We ran r²SCAN+rVV10 on a KAgO(110) (I4/mmm)/TiO$_{2}$(101) (P4$_{2}$/mnm) junction and found that its work of separation is 0.96 J/m², its shortest distance across is 1.92 Å and its interface dipole is -3.74 eV.
When a BeO(10-10) (P6$_{3}$mc)/Bi$_{2}$OS$_{2}$(001) (P4/nmm) junction is calculated with r²SCAN+rVV10, the work of separation is 0.40 J/m², the shortest distance across is 2.51 Å and the interface dipole is 0.09 eV.